DFT results

Q: What does r2SCAN give for the (0001) surface of La3ZnAlS7 (space group P63)?
A: The surface energy γ is 0.68 J m-2.

Task: estimate the a search for hops corrected in HSE06 (with a learned potential, which alone relaxed some or all structures) result for zircon-type YAsO4 (space group I41/amd) (ion: Cu, by: interstitial, directions: 1).
Answer: HSE06 migration barrier of interstitial Cu along the lowest-energy path 0.032 eV

Task: estimate the r2SCAN result for the (111) surface of Sr2Cu3O5 (space group Cmmm).
Answer: O adsorption energy (r2SCAN) 1.50 eV

Task: estimate the r2SCAN result for the Se$_{\mathrm{i}}$ defect in C49-TiSi$_2$.
Answer: V(host + one Se atom) − V(host) 27.2 Å^3 and change in total magnetic moment of the cell on adding one Se atom 0.00 Bohr magnetons